Compound, System, Theory, Remark, Result
3C-SiC (F-43m) with Bi on 0.926% of the C sites (4.5×10²⁰ cm⁻³), "periodic array of neutral dopants, at the undoped r2SCAN lattice, no spin-orbit coupling", DFT (r2SCAN), not checked against measurements, shift of the conduction band edge on doping (aligned at the host's cores) -0.054 eV; spectral weight kept by the conduction band edge 98 %; share of the conduction band edge on Bi 1.4 %
rhombohedral InGaZnO4 (R3m) with Al substituting for 25% of the Zn (3.1×10²¹ dopants per cm³), "Ga/Zn layer-ordered crystal, periodic neutral dopants, pristine r2SCAN cell, no SOC", LAK on r2SCAN geometries, not checked against measurements, shift of the conduction band edge on doping (aligned at the host's cores) -0.076 eV; spectral weight kept by the conduction band edge 99 %; share of the conduction band edge on Al 1.6 %
GaN (P63mc) at a doping level of 1.2×10²¹ cm⁻³ (2.78% substitution of N by Si), "periodic neutral impurities, r2SCAN lattice of the undoped host, spin-orbit coupling neglected", DFT (r2SCAN), not checked against measurements, shift of the conduction band edge on doping (aligned at the host's cores) 0.119 eV; spectral weight kept by the conduction band edge 93 %; share of the conduction band edge on Si 0.9 %; spin splitting of the conduction band edge (minority minus majority) 0.017 eV
GaN (P63mc) at a doping level of 2.7×10²¹ cm⁻³ (6.25% substitution of Ga by Cd), "periodic neutral impurities, r2SCAN lattice of the undoped host, spin-orbit coupling neglected", DFT (r2SCAN), not checked against measurements; its carriers are neither clearly free nor bound, shift of the conduction band edge on doping (aligned at the host's cores) 0.023 eV; spectral weight kept by the conduction band edge 99 %; share of the conduction band edge on Cd 3.0 %; spin splitting of the conduction band edge (minority minus majority) 0.048 eV
3C-SiC (F-43m) with Bi on 1.56% of the C sites (7.6×10²⁰ cm⁻³), "periodic array of neutral dopants, at the undoped r2SCAN lattice, no spin-orbit coupling", HSE06 on r2SCAN geometries, not checked against measurements, shift of the conduction band edge on doping (aligned at the host's cores) -0.113 eV; spectral weight kept by the conduction band edge 97 %; share of the conduction band edge on Bi 2.1 %
β-Ga2O3 (C2/m) with S on 2.78% of the O sites (1.6×10²¹ cm⁻³), "periodic array of neutral dopants, site beside 3 Ga (1 of them tetrahedral), at the undoped r2SCAN lattice, no spin-orbit coupling", HSE06 on r2SCAN geometries, not checked against measurements, shift of the conduction band edge on doping (aligned at the host's cores) 0.132 eV; spectral weight kept by the conduction band edge 97 %; share of the conduction band edge on S 1.7 %
InGaZnO4 (R3m) with Nb on 25% of the Zn sites (3.1×10²¹ cm⁻³), "crystal with Ga and Zn in separate layers, periodic array of neutral dopants, at the undoped r2SCAN lattice, no spin-orbit coupling", LAK on r2SCAN geometries, not checked against measurements, shift of the conduction band edge on doping (aligned at the host's cores) 0.017 eV; spectral weight kept by the conduction band edge 96 %; share of the conduction band edge on Nb 1.3 %; spin splitting of the conduction band edge (minority minus majority) 0.062 eV
rhombohedral InGaZnO4 (R3m) with Se substituting for 6.25% of the O (3.1×10²¹ dopants per cm³), "crystal with Ga and Zn in separate layers, periodic array of neutral dopants, site beside 1 Ga and 3 Zn, at the undoped r2SCAN lattice, site symmetry 3m, no spin-orbit coupling", DFT (r2SCAN), "not checked against measurements; another form is close in energy, and other methods may prefer it", shift of the conduction band edge on doping (aligned at the host's cores) 0.144 eV; spectral weight kept by the conduction band edge 92 %; share of the conduction band edge on Se 2.6 %
"SiC (polytype 3C, space group F-43m, dopant Sn, C-site dopant occupancy 3.7%, concentration 1.8×10²¹ cm⁻³)", "periodic neutral impurities, r2SCAN lattice of the undoped host, spin-orbit coupling neglected", DFT (r2SCAN), not checked against measurements, shift of the conduction band edge on doping (aligned at the host's cores) -0.044 eV; spectral weight kept by the conduction band edge 93 %; share of the conduction band edge on Sn 4.8 %
2H-MoS2 (P63/mmc) with N on 6.25% of the S sites (2.3×10²¹ cm⁻³), "bulk layered crystal, periodic array of neutral dopants, at the undoped r2SCAN+rVV10 lattice, no spin-orbit coupling", TASK on r2SCAN+rVV10 geometries, not checked against measurements; its carriers are neither clearly free nor bound, shift of the conduction band edge on doping (aligned at the host's cores) 0.122 eV; spectral weight kept by the conduction band edge 85 %; share of the conduction band edge on N 0.6 %
"SiC (polytype 3C, space group F-43m, dopant In, Si-site dopant occupancy 3.7%, concentration 1.8×10²¹ cm⁻³)", "periodic neutral impurities, r2SCAN lattice of the undoped host, spin-orbit coupling neglected", DFT (r2SCAN), not checked against measurements; its carriers are neither clearly free nor bound, shift of the conduction band edge on doping (aligned at the host's cores) 0.110 eV; spectral weight kept by the conduction band edge 96 %; share of the conduction band edge on In 3.6 %; spin splitting of the conduction band edge (minority minus majority) 0.008 eV
ZnO (P63mc) at a doping level of 2.6×10²¹ cm⁻³ (6.25% substitution of O by I), "periodic neutral impurities, r2SCAN lattice of the undoped host, spin-orbit coupling neglected", HSE06 on r2SCAN geometries, not checked against measurements, shift of the conduction band edge on doping (aligned at the host's cores) -0.275 eV; spectral weight kept by the conduction band edge 84 %; share of the conduction band edge on I 1.9 %